Simulation summary

| Compound | Space group | System | Method | Result |
|---|---|---|---|---|
| tetragonal Ca2PdAu3Al4 | P-4m2 | - | r2SCAN | resistivity–mean free path product along the worst axis 28.6 ×10⁻¹⁶ Ω m² |
| rhombohedral Rb3Sc3TiS8 | R-3m | - | r2SCAN+rVV10 | principal EFG component Vzz at the Rb site -9.00 ×10²¹ V/m²; ηQ(Rb) 0.44; abs(CQ) for Rb 29.0 MHz; highest Rb NQR frequency 15.0 MHz; principal EFG component Vzz at the Sc site -0.68 ×10²¹ V/m²; ηQ(Sc) 0.94 |
| orthorhombic EuAg | Pnma | - | r2SCAN | elastic shear modulus 15.4 GPa; modulus of elasticity in tension 40.4 GPa; Poisson's ratio ν 0.31; mass per unit volume 7.48 g/cc; bulk modulus 35.6 GPa; universal anisotropy index A^U 0.46 |
| cubic RuSi64 | P-43m | - | r2SCAN | mean Bader basin volume V_Bader of Ru 17.9 Å3; mean Bader basin volume V_Bader of Si 19.9 Å3 |
| Sr2Pd6GaSn | C2/m | 119Sn Mössbauer spectrum | r2SCAN | Sn IS vs. CaSnO3 or SnO2 1.73 mm/s; quadrupole splitting (QS) at the Sn site 1.81 mm/s; principal EFG component Vzz at the Sn site -21.8 ×10²¹ V/m²; ηQ(Sn) 0.06 |
| InI2Br | P-1 | - | r2SCAN+rVV10 | volume per atom 36.6 Å3/atom |
| monoclinic CH4N8O4 | Pc | - | r2SCAN+rVV10 | number of 2p electrons per carbon atom in filled states 2.0; occupied C 2p band centre relative to the VBM -6.78 eV; number of 1s electrons per hydrogen atom in filled states 0.5; occupied H 1s band centre relative to the VBM -8.27 eV; number of 2p electrons per oxygen atom in filled states 4.4; occupied O 2p band centre relative to the VBM -2.91 eV |
| orthorhombic Th5GeSe4 | Immm | - | r2SCAN+rVV10 | plasma energy ħω_p 4.49 eV; RMS Fermi velocity 5.68 ×10⁵ m/s; product of electrical resistivity ρ and carrier mean free path λ 14.7 ×10⁻¹⁶ Ω m²; lowest Drude plasma frequency 4.20 eV; Drude plasma energy (maximum over directions) 4.62 eV; ρ0λ along the best axis 13.3 ×10⁻¹⁶ Ω m² |
| orthorhombic Ca3RhZn2 | Pnma | - | r2SCAN | plasma energy ħω_p 2.43 eV; RMS Fermi velocity 3.25 ×10⁵ m/s; product of electrical resistivity ρ and carrier mean free path λ 29.6 ×10⁻¹⁶ Ω m²; lowest Drude plasma frequency 1.75 eV; Drude plasma energy (maximum over directions) 3.32 eV; ρ0λ along the best axis 17.8 ×10⁻¹⁶ Ω m² |
| hexagonal Mg6IrBi2 | P-62m | - | r2SCAN | volume per atom 22.9 Å3/atom |
| monoclinic BiMgSe2I | C2/m | - | r2SCAN+rVV10 | conduction-band effective mass along b 0.17 m_0; electron effective mass at 9° from the normal to the ab plane 0.61 m_0; electron effective mass at 9° from the a axis 1.7 m_0 |
| Y5NbN6 | C2/m | - | HSE06 | theoretical band gap Eg 0.00 eV |
| rhombohedral KPrTe2 | R-3m | - | r2SCAN+rVV10 | energy separation ΔE to the next valence band 0.00 eV |
| C7H11Cl4N2Sb | C2/c | - | r2SCAN+rVV10 shifted to the HSE06 gap | long-wavelength index of refraction 1.88; ε∞ 3.54; RI at 589 nm 1.94; long-wavelength Δn 0.175; optical birefringence at 589 nm 0.206; Abbe number Vd 19 |
| monoclinic C9H6IN | P21/c | - | r2SCAN+rVV10 | abs(CQ) for I 1886 MHz; highest I NQR frequency 565 MHz |
| tetragonal CaPd2In7 | I4/mmm | - | r2SCAN | real relative permittivity (n² − k²) at 633 nm -15; imaginary part of the dielectric function at 633 nm 22 |
| hexagonal Ti6Ge2As | P-62m | - | r2SCAN | resistivity–mean free path product along the worst axis 59.0 ×10⁻¹⁶ Ω m² |
| rhombohedral TlCO3 | R-3 | - | r2SCAN | number of 2p electrons per oxygen atom in filled states 4.7; occupied O 2p band centre relative to the VBM -3.33 eV |
| Cs3Nd2TbTe6 | C2/m | - | r2SCAN+rVV10 | me* 0.47 m_0 |
| tetragonal PdPuOTe2 | P4/nmm | - | r2SCAN | Pu magnetic moment 4.10 μB; O magnetic moment -0.05 μB |
| tetragonal Y5BiTe4 | I4/mmm | - | r2SCAN+rVV10 | interband ε2 at 0.5 eV 13; interband ε2 at 0.75 eV 4.0; interband ε2 at 1 eV 2.7; interband ε2 at 1.25 eV 2.8; interband ε2 at 1.5 eV 3.1; interband ε2 at 2 eV 3.7 |
| monoclinic Ti2MoC2 | C2/m | - | r2SCAN | elastic shear modulus 98.8 GPa; modulus of elasticity in tension 254 GPa; Poisson's ratio ν 0.28; mass per unit volume 6.06 g/cc; bulk modulus 180 GPa; universal anisotropy index A^U 1.1 |
| Rb2PbCdBr6 | Fm-3m | - | r2SCAN+rVV10 shifted to the HSE06 gap | long-wavelength index of refraction 1.95; ε∞ 3.81; RI at 589 nm 2.05; Abbe number Vd 12; direct optical absorption onset E_onset at 1 μm⁻¹ 3.51 eV; theoretical E_onset − Eg 0.91 eV |
| Ag2ZnGa6 | C2/m | - | r2SCAN | theoretical band gap Eg 0.00 eV |
| monoclinic CsNp2F8 | C2/m | - | HSE06 | theoretical direct gap Eg^dir 0.12 eV |
| hexagonal Cs6MoP4 | P63mc | - | HSE06 | theoretical direct gap Eg^dir 1.20 eV; theoretical E_gap with SO coupling 1.01 eV |
| tetragonal Zr2TiAgN | P4/mmm | - | r2SCAN | real relative permittivity (n² − k²) at 633 nm 2.8; imaginary part of the dielectric function at 633 nm 20 |
| orthorhombic MgZr5Ru6 | Immm | - | r2SCAN | mean Bader effective charge QB of Mg 1.58 e; mean Bader effective charge QB of Zr 1.55 e; mean Bader effective charge QB of Ru -1.55 e |
| tetragonal Li4PaS5 | I4/m | - | HSE06 | maximum absolute site-projected moment within S spheres 0.19 μB |
| orthorhombic Ti2NbMn2 | Cmcm | - | r2SCAN | plasma energy ħω_p 3.99 eV; RMS Fermi velocity 4.05 ×10⁵ m/s; product of electrical resistivity ρ and carrier mean free path λ 13.4 ×10⁻¹⁶ Ω m²; lowest Drude plasma frequency 2.66 eV; Drude plasma energy (maximum over directions) 4.69 eV; ρ0λ along the best axis 9.09 ×10⁻¹⁶ Ω m² |
| tetragonal NbV5Rh2 | P-4m2 | - | r2SCAN | bare conduction-electron plasma energy Ep 3.69 eV; position of the lowest plasmon resonance 10.75 eV; −ε1/ε2 at 633 nm 0.31; solar energy absorption of an opaque layer 32 %; light transmittance τv of a 10 nm layer 12 %; hyperbolic bandwidth 0.00 eV |
| Ni2In-type Rb2S | P63/mmc | - | r2SCAN+rVV10 | mean Bader effective charge QB of Rb 0.76 e; mean Bader effective charge QB of S -1.53 e |